HfZrO4 (P-4m2), +3% shear strain between [001] and [110]
functional: PBEsol
strain energy per atom: 0.925 meV/atom
τ_shear: 0.912 GPa

In2AlN3 (P3m1), -3% biaxial strain in the (0001) plane
functional: PBEsol
strain energy per atom: 24.89 meV/atom
average in-plane normal stress (+ tensile, − compressive): -9.894 GPa